First-principles data

r2SCAN predicts that aluminum substituting for zirconium neighboring silicon substituting for zirconium (AlZr–SiZr) in monoclinic zirconium(IV) oxide (P21/c) (charge -1, atom: Al with 6 O at 1.86 to 2.00 Å, part of the defect) has a ground-state Bader charge of Al of 2.52 e.

r2SCAN on r2SCAN+rVV10 geometries predicts that an Al atom (bonded to 2 C and Cl, and to N of the surface) of intact adsorbed AlMe2Cl on GaN(10-10) (clean surface) (coverage 1.01 per nm²) (remark: at best metastable, as a reacted form is lower) has a ground-state Bader charge of Al of 2.31 e, a Bader charge on Al in the core-hole state, including the charge of the hole of 2.39 e and a Bader electrons gained by the adsorbate upon core-hole creation (overestimates the charge transfer) of 0.25.

r2SCAN on r2SCAN+rVV10 geometries gives an Al atom (in C4H10Al; bonded to 2 C, and to O of the surface) of reacted AlEt3 (split into C4H11AlO (with OH from the slab, with no bond to the surface) and C2H5 (on Si)) on Si0.5Ge0.5(100) with OH and H coadsorbed at the Si and Ge sites, respectively, of every dimer, on alternate sides of the row (coverage 0.82 per nm²) (remark: one random arrangement of the alloy; other products may be lower) a ground-state Bader charge of Al of 2.28 e, a Bader charge on Al in the core-hole state, including the charge of the hole of 2.33 e and a Bader electrons gained by the adsorbate upon core-hole creation (overestimates the charge transfer) of 0.27.

r2SCAN on r2SCAN+rVV10 geometries gives an Al atom (in CH3Al; bonded to C, and to 3 Co of the surface) of reacted AlHMe2 (split into CH3Al (on Co), H (on Co) and CH3 (on Co)) on bare (0001)-oriented cobalt surface (coverage 1.19 per nm²) (remark: other products may be lower) a ground-state Bader charge of Al of 1.74 e, a Bader charge on Al in the core-hole state, including the charge of the hole of 0.68 e and a Bader electrons gained by the adsorbate upon core-hole creation (overestimates the charge transfer) of 1.90.

r2SCAN gives yttrium substituting for aluminum neighboring a hydrogen interstitial (Y_{Al}–H_{i}) in α-aluminum(III) oxide (charge +1, atom: Al with 6 O at 1.78 to 2.19 Å, 2.1 Å from the defect) a ground-state Bader charge of Al of 2.50 e and a change in Al Bader charge relative to the perfect crystal of -0.01 e.

r2SCAN on r2SCAN+rVV10 geometries predicts that an Al atom (in C3H8AlO2; bonded to 2 O, and to 2 O of the surface) of the adsorbed product of the step O-AlMe(OiPr)* + H2O → O-Al(OH)(OiPr)* + CH4 (earlier: AlMe2(OiPr) monomer binds at O-H and loses Me as CH4) on monoclinic HfO2(-111) hydroxylated to 2.3 bridged and 2.3 terminal OH groups/nm² (coverage 0.76 per nm²) (remark: the product may have lower forms) has a ground-state Bader charge of Al of 2.47 e, a Bader charge on Al in the core-hole state, including the charge of the hole of 2.96 e and a Bader electrons gained by the adsorbate upon core-hole creation (overestimates the charge transfer) of 0.29.

r2SCAN gives aluminum substituting for silicon neighboring a vacant oxygen site (AlSi–VO) in hafnon (hafnium(IV) silicate) (charge +1, atom: Al with 4 O at 1.71 to 1.99 Å, part of the defect) a ground-state Bader charge of Al of 2.46 e.

r2SCAN on r2SCAN+rVV10 geometries predicts that a surface Al atom (bonded to 3 N, and to W of the adsorbate; 0.1 Å above the adsorbate-free surface's top heavy atom) beside reacted W(CO)6 (split into C6O5W (on Al and N) and O (on Al)) on AlN(10-10) (clean surface) (coverage 1.08 per nm²) (remark: other products may be lower) has a ground-state Bader charge of Al of 2.33 e and a Bader charge on Al in the core-hole state, including the charge of the hole of 2.22 e.